| Formula | Symmetry | lab value | Functional | Result |
|---|---|---|---|---|
| colquiriite-type LiSAF | - | optical gap = 10.4 eV (optical absorption edge) | HSE06 hybrid DFT | calculated lowest direct bandgap 9.88 eV; calculated band gap with SOC 9.84 eV |
| monoclinic ordered Bi2Te2.5S0.5 | Cm, monoclinic | - | HSE06 hybrid DFT | calculated lowest direct bandgap 0.85 eV |
| monoclinic SnCs2As2Se9 | P2_1, monoclinic | - | HSE06 hybrid DFT | calculated lowest direct bandgap 1.56 eV |
| cubic double perovskite AlAgCs2Br6 | - | - | HSEsol | calculated lowest direct bandgap 2.37 eV; ρ 4.83 g/cc |
| monoclinic zirconium vanadium oxide ZrV4O12 | C2, monoclinic | - | HSE06 hybrid DFT | calculated lowest direct bandgap 4.23 eV; ρ 3.12 g/cc; decomposition energy ΔE_d (compound minus competing phases) 49 meV/atom |
| AgZn2AlS4 | I-42m | - | HSE06 hybrid DFT | calculated lowest direct bandgap 3.10 eV |
| cubic yttrium oxide | Ia-3, cubic | band gap = 5.5 eV, band gap = 5.6 eV (approximate value), density = 5.01 g/cm³ (theoretical density) | HSE06 hybrid DFT | calculated lowest direct bandgap 5.72 eV; calculated band gap with SOC 5.68 eV; ρ 5.05 g/cc; decomposition energy ΔE_d (compound minus competing phases) -580 meV/atom |
| rhombohedral lanthanum zinc nickel oxide La2ZnNiO6 | R-3, rhombohedral | - | HSE06 hybrid DFT | calculated lowest direct bandgap 2.77 eV; ρ 7.21 g/cc; decomposition energy ΔE_d (compound minus competing phases) 48 meV/atom |
| monoclinic silver tin arsenide Ag3SnAs7 | P2_1/m, monoclinic | - | HSE06 hybrid DFT | calculated lowest direct bandgap 0.68 eV |
| K3AlTe3 | P21/c | - | HSE06 hybrid DFT | calculated lowest direct bandgap 3.13 eV; calculated band gap with SOC 2.91 eV |
| tetragonal Al3AgAs2Te2 | P-4m2, tetragonal | - | r²SCAN+rVV10 | calculated lowest direct bandgap 1.24 eV |
| tetragonal InBa2O3F | P4/nmm, tetragonal | - | HSE06 hybrid DFT | calculated lowest direct bandgap 4.44 eV |